With HSE06-D3(BJ)//r2SCAN+rVV10, we obtain for the reaction O-H* + Ru(tmm)(CO)3 → O-Ru(CO)3(tmm·H)* (Ru(tmm)(CO)3 = tricarbonyl(trimethylenemethane)ruthenium) at a full inhibitor layer of acetic acid (bound by AcOH + OH* → C2H3O2* + H2O; 4.1 per nm²), less one molecule per cell, on amorphous MoO3 with 4.1 × 10¹⁴ OH/cm² (model of Mo native oxide) (1.46 nm² supercell) (remark: not checked against measurements; a structure isn't fully relaxed; from a constrained structure, not a true saddle; one patch of a glass that a learned potential made; the reference layer relaxed to a lower form) an apparent activation energy relative to the separated reactants of 0.54 eV, an activation barrier from the adsorbed state of 1.12 eV and a TS energy on the inhibited surface relative to that on the uninhibited surface, each at its best site of 0.55 eV.
Calculations on a Ta atom (bonded to H and 5 Cl) of intact adsorbed TaCl5 on 2×1-reconstructed Si(100) slab with both atoms of every dimer singly H-terminated (adsorption density 0.85 nm⁻²) with HSE06 ΔSCF on r2SCAN+rVV10 geometries (remark: not checked against measurements; less sure, as electrons probably drifted into a level that the hole pulls down; less sure for a transition metal in a compound) yield a Ta 4f7/2 XPS peak shift in binding energy, referenced to Ta with 5 bonded Cl neighbours in TaCl5 vapour of -2.20 eV.
With transition-state theory on ωB97M-V//r2SCAN+rVV10, we obtain for the reaction GaMe3 → GaMe2* + Me* (GaMe3 = trimethylgallium) on OH-terminated amorphous Al2O3 (7.2 OH nm⁻²) (1.11 nm² supercell, gas pressure 10 Pa) (remark: r2SCAN+rVV10 missed its lab check on sticking probabilities; includes a surface proton's move; one patch of a glass that a learned potential made; other bonds change too; the slab has a lower form; with estimated vibrations) a common logarithm of the forward reaction rate coefficient (per second, from the adsorbed state) at 250 °C of -2.8.
Calculations on interstitial oxygen in amorphous indium zinc oxide (In:Zn = 1:5) (at a site where it rests at charge 0 as a peroxide ion, with O bonded to Zn at 1.96 Å, Zn at 2.01 Å, Zn at 2.17 Å, and O bonded to Zn at 2.05 Å, In at 2.20 Å) with DD-PBE0 (remark: a learned potential made the glass; not checked against measurements, and a related check on crystals missed; a single hole may be bound too weakly; one site in one model; a lower form of another sort isn't counted) yield a U_eff of -0.92 eV.
With HSE06-D3(BJ)//r2SCAN+rVV10, we obtain for the reaction Al* + F* + HBr(g) → AlBr* + HF(g) at the added Al atom (originally bonded to 5 F) on defective α-AlF3(01-12) surface with one AlF3 added as an ad-unit (1.92 nm² surface cell) (remark: not checked against measurements) a reaction energy of the ligand uptake step of 0.23 eV.
Calculations on the tungsten arsenide WAs2 (space group C2/m, #12) (structure optimized with r2SCAN, axes chosen so that a > c > b) with r2SCAN+SOC + Boltzmann transport with a constant mean free path (remark: the same calculation in r2SCAN missed its lab check; so anisotropic that a polycrystal's value can lie far from the mean) yield an apparent carrier density 1/(e·abs(⟨RH⟩)) at 295 K of 5.94 ×10²² cm⁻³ and a μH(295 K) per nm of mean free path of 0.401 cm²/Vs.
With r2SCAN-D4/SMD//B3LYP-D4, we obtain for the aqueous cleavage of the Si-O bond of SiF3-OSO2OH (a cluster model of SiO2 in sulfuric acid) by HF2⁻ (3 added explicit waters, c(etchant) = 1 mol/L, along the associative path) (remark: this method missed its lab check) a ΔG‡ at 25 °C (maximum rise in G from the reactants or any prior minimum) of 19.0 kJ mol⁻¹ and a common logarithm of the transition-state theory (TST) rate per bond per second in 1 molar etchant at 25 °C of 9.5.
Calculations on the reaction 15 CoSi2(s) + Co(EtCp)2(g) → 16 CoSi(s) + 14 SiC(s) + 9 H2(g) with r2SCAN+rVV10//rev-vdW-DF2 (remark: this method missed its lab check, putting depositions too far uphill) yield a reaction energy without zero-point or thermal corrections of -6.33 eV, a reaction free energy ΔG(T = 200 °C, pi = 1 bar for each gas) of -11.62 eV, a reaction free energy ΔG(T = 300 °C, pi = 1 bar for each gas) of -12.33 eV and a reaction free energy ΔG(T = 400 °C, pi = 1 bar for each gas) of -13.03 eV.
With PBE0-D3(BJ), we obtain for the gas-phase reaction As(OiPr)3 → AsH(OiPr)2 + Me2CO an imaginary frequency of the transition state (absolute value) of 367 1/cm, a breaking C-H bond length in the transition state of 1.307 Å, a breaking As-O bond length in the transition state of 2.183 Å and a length of the incipient As-H bond at the first-order saddle point of 1.784 Å.
With rev-vdW-DF2, we obtain for the Si-terminated IrSi(011) surface with adsorbed F atoms (lattice axes b < a < c) (surface cell area 1.57 nm²) (remark: not checked against measurements; the surface itself rearranges; may be far too high, as forms that rebuild the surface were set aside) a mean energy of formation per adsorbate from F2(g) at 7.6 per nm² of -3.83 eV.
Calculations on a Ga atom (bonded to 5 O; 2.79 Å from the defect) at interstitial H (charge +1; as a hydroxyl; nearest metals Ga at 2.5 Å, Ga at 2.7 Å, Ga at 2.8 Å, Ga at 2.8 Å and Ga at 2.8 Å) in amorphous Ga2O3 with LAK on r2SCAN geometries (remark: such values missed their lab check; a learned potential made the glass) yield a ⁷¹Ga quadrupole coupling C_Q (eQV_zz/h) of -15.5 MHz.
Calculations on a shorted capacitor of wurtzite GaN (0001) between N-ended HfN(111) electrodes (8 cation planes thick, rock-salt HfN strained to fit the film, abrupt single-domain model, at the interface that the polarization points away from) with r2SCAN+rVV10 (remark: not checked against measurements; an electrode reconstructed) yield a density of atomic contacts across the interface between film-side N and electrode-side Hf of 11.4 per nm², a min. contact length (film N to electrode Hf) of 2.16 Å, an average N–Hf contact length (N in the film, Hf in the electrode) of 2.16 Å, a density of atomic contacts across the interface between film-side Ga and electrode-side Hf of 34.2 per nm², a min. contact length (film Ga to electrode Hf) of 3.36 Å and an average Ga–Hf contact length (Ga in the film, Hf in the electrode) of 3.37 Å.